First-principles data

YSc2InN4 (space group I-4m2) (-0.8% biaxial strain in the (001) plane) was studied in HSE06, where its computed direct gap E_g,dir equals 1.842 eV.
Mg2YSi2 (space group P4/mmm) (+0.8% biaxial strain in the (001) plane) was studied in PET-OMAD-S (machine-learned potential), where its atomic volume equals 19.9 Å^3/atom.
In2GaAlP4 (space group P3m1) was studied in WC, where its atomic volume equals 23.2 Å^3/atom.
Within PET-OMat-S (machine-learned potential), Ca2CdZn3Se6 (space group No. 156) is found to have an atomic volume of 28.4 Å^3/atom.
Within PET-OMat-S (machine-learned potential), CaAu2Si2 (space group No. 139) (in the CaAu2Ge2 lattice) (remark: without LO-TO splitting) is found to have a top zone-centre optical mode of 342 cm-1.
Within PBEsol, Na2Ga2SeTe3 (space group No. 5) is found to have a CBM effective mass of 0.19 mₑ.
CaPb2SnTe4 (space group No. 10) (+2.4% [001] uniaxial strain) was studied in r2SCAN (remark: without LO-TO splitting), where its top zone-centre optical mode equals 167 cm-1.
Within r2SCAN, In4NP2Bi (space group No. 156) (remark: without LO-TO splitting) is found to have a top zone-centre optical mode of 518 cm-1.